Formula	System	Method	Remark	per-cell infrared absorption intensity for light polarized normal to the surface [km/mol]
(101) surface of α-cristobalite SiO2 with 4.9 Q³ silanols/nm²	band of the Hf-Cl stretch of Cl bonded to Hf (one mode per cell) at the reacting site after the step Zr-O-H* + HfCl4 → Zr-O-HfCl3* + HCl (earlier: ZrCl4 binds at O-H and loses Cl as HCl, then H2O replaces the grafted group's Cl with OH, releasing HCl (three times)), lateral cell size 1.6 nm²	rev-vdW-DF2	not checked against measurements; the product may have lower forms; less sure, as it couples to atoms that were held	0.0